Calculated properties

According to ωB97M-V//ωB97X-D3(BJ), the gas-phase dissociation MoCp2F⁺ → MoCpF⁺ + Cp (remark: not checked against measurements) has a ΔE of dissociation at 0 K of 4.01 eV. According to ωB97M-V//ωB97X-D3(BJ), the gas-phase dissociation BCl2(dmp)⁺ → BCl2 + dmp⁺ (rearranged) (dmp: 3-dimethylaminopropyl) (remark: not checked against measurements) has a ΔE of dissociation at 0 K of 1.65 eV. At the ωB97M-V//ωB97X-D3(BJ) level, the gas-phase dissociation MoCpH(CO)3⁻ (rearranged) → MoCpH(CO)2⁻ + CO (remark: not checked against measurements; far from the other functionals) shows a ΔE of dissociation at 0 K of 0.42 eV. According to ωB97M-V//ωB97X-D3(BJ), the gas-phase dissociation ZrCpCl3⁻ → ZrCpCl2 + Cl⁻ (remark: not checked against measurements) has a ΔE of dissociation at 0 K of 2.28 eV.